First-principles data

Ga2Al5GeSb8 (C2) (far pair) was studied in PET-OMAD-S+D3(BJ) (machine-learned potential), where its pair interaction energy E_int (negative values indicate attraction) equals 0.180 eV.
U2SiGeO7N (P1) (far pair) was studied in MACE-MPA-0 (machine-learned potential), where its pair interaction energy E_int (negative values indicate attraction) equals 0.200 eV.
Cd4GaP7 (P1) (close pair) was studied in r²SCAN-L (remark: doubtful: it includes the strain energy of another functional's geometry), where its pair interaction energy E_int (negative values indicate attraction) equals 0.006 eV.
Fe9ReGe8 (P-62m, No. 189) (well-separated dopants) was studied in PBEsol (remark: doubtful), where its pair interaction energy E_int (negative values indicate attraction) equals -0.204 eV.
SiGe17C2 (Cm, No. 8) (dopants close together) was studied in GFN1-xTB (tight binding) (remark: doubtful: it includes the strain energy of another functional's geometry), where its pair interaction energy E_int (negative values indicate attraction) equals 0.978 eV.
Within PET-MAD-S 1.6 (machine-learned potential), Mg12B23C (C2, No. 5) (intermediate defect pair) is found to have a pair interaction energy E_int (negative values indicate attraction) of 0.055 eV.
La3Rh18Ga2Si10 (C2, No. 5) (well-separated dopants) was studied in PET-MAD-S 1.6 (machine-learned potential), where its pair interaction energy E_int (negative values indicate attraction) equals 0.045 eV.
Within r²SCAN, BaAl4SeS6 (P1, No. 1) (well-separated dopants) (remark: doubtful: the reference from which the result counts may be unsound) is found to have a pair interaction energy E_int (negative values indicate attraction) of -0.031 eV.
Within MACE-MPA-0 (machine-learned potential), Fe8Co2Ni5Pt (I-42m, No. 121) (intermediate defect pair) is found to have a pair interaction energy E_int (negative values indicate attraction) of -0.041 eV.
Within PBEsol, Cd4P7Te (P1, No. 1) (dopants close together) is found to have a pair interaction energy E_int (negative values indicate attraction) of -1.276 eV.
Li12Cu3Se2Br13 (P1, No. 1) (dopants close together) was studied in r²SCAN (remark: doubtful: the reference from which the result counts may be unsound), where its pair interaction energy E_int (negative values indicate attraction) equals 1.141 eV.
Within PET-OMat-S (machine-learned potential), YSc6Se7S (Pmm2, No. 25) (well-separated dopants) is found to have a pair interaction energy E_int (negative values indicate attraction) of 0.190 eV.
Within r²SCAN+SOC, Ga8PGeAs5Sb (P1) (middle pair) (remark: doubtful: it includes the strain energy of another functional's geometry) is found to have a pair interaction energy E_int (negative values indicate attraction) of 0.066 eV.
NiSb7Te6 (P1, No. 1) (intermediate defect pair) was studied in HSE06 (remark: doubtful: it includes the strain energy of another functional's geometry), where its pair interaction energy E_int (negative values indicate attraction) equals -1.046 eV.
Si6Ge5S (Pm, No. 6) (intermediate defect pair) was studied in PBEsol, where its pair interaction energy E_int (negative values indicate attraction) equals -0.137 eV.
Within r²SCAN, Mn4InCo7Si4 (Amm2, No. 38) (intermediate defect pair) (remark: doubtful) is found to have a pair interaction energy E_int (negative values indicate attraction) of -0.367 eV.
Within PET-OMAD-S (machine-learned potential), Ca2Mg25Sc18Ru9 (Pm, No. 6) (well-separated dopants) is found to have a pair interaction energy E_int (negative values indicate attraction) of 0.177 eV.
Within MS0, Mg2Zr4In9Pb (Cm) (close pair) (remark: doubtful: it includes the strain energy of another functional's geometry) is found to have a pair interaction energy E_int (negative values indicate attraction) of -0.027 eV.
NaMg7C12 (P-1, No. 2) (well-separated dopants) was studied in mBEEF (remark: doubtful: it includes the strain energy of another functional's geometry), where its pair interaction energy E_int (negative values indicate attraction) equals -0.196 eV.
Mg2Zn4S5N (Pc, No. 7) (well-separated dopants) was studied in HSE06 (remark: doubtful: it includes the strain energy of another functional's geometry), where its pair interaction energy E_int (negative values indicate attraction) equals -0.262 eV.
Within r²SCAN, Zn15CdS10Te6 (P3m1, No. 156) (intermediate defect pair) is found to have a pair interaction energy E_int (negative values indicate attraction) of -0.041 eV.
Within HSE06, Sc9Hf6As2N10 (Cm) (far pair) (remark: doubtful: it includes the strain energy of another functional's geometry) is found to have a pair interaction energy E_int (negative values indicate attraction) of -0.639 eV.
Zr7TaHg8 (I4/mmm) (middle pair) was studied in HSE06 (remark: doubtful: it includes the strain energy of another functional's geometry), where its pair interaction energy E_int (negative values indicate attraction) equals -0.051 eV.
Y4IrSi7 (Cmcm, No. 63) (well-separated dopants) was studied in MACE-MPA-0 (machine-learned potential) (remark: doubtful: the cell, or its vacuum, may be too small for this result), where its pair interaction energy E_int (negative values indicate attraction) equals 0.327 eV.
Within r²SCAN, Li10Ga2SeS7 (Cm, No. 8) (dopants close together) is found to have a pair interaction energy E_int (negative values indicate attraction) of -0.029 eV.
Ca6Ag5PdAl9 (Cm, No. 8) (dopants close together) was studied in HSE06 (remark: doubtful: it includes the strain energy of another functional's geometry), where its pair interaction energy E_int (negative values indicate attraction) equals -0.141 eV.
Within HISS, Sr6Ga9Al13Zn2 (C2) (middle pair) (remark: doubtful: it includes the strain energy of another functional's geometry) is found to have a pair interaction energy E_int (negative values indicate attraction) of 0.088 eV.
Within HSE06, Y3Ta6ON11 (Cm, No. 8) (well-separated dopants) (remark: doubtful: it includes the strain energy of another functional's geometry) is found to have a pair interaction energy E_int (negative values indicate attraction) of 1.243 eV.
Hf7TiIr4 (Cm) (far pair) was studied in PBEsol (remark: doubtful: the cells may differ in a second way, such as a distortion that only some of them made, so their differences needn't come from the stated change), where its pair interaction energy E_int (negative values indicate attraction) equals -0.132 eV.
Within LDA, TiGa6AlAs8 (P1, No. 1) (well-separated dopants) (remark: doubtful: it includes the strain energy of another functional's geometry) is found to have a pair interaction energy E_int (negative values indicate attraction) of -0.232 eV.
Nb2Si25C27 (R3m, No. 160) (well-separated dopants) was studied in HSE06 (remark: doubtful: it includes the strain energy of another functional's geometry), where its pair interaction energy E_int (negative values indicate attraction) equals -0.116 eV.
Re3Cl8F (P1, No. 1) (dopants close together) was studied in HSE06 (remark: doubtful: it includes the strain energy of another functional's geometry), where its pair interaction energy E_int (negative values indicate attraction) equals -0.362 eV.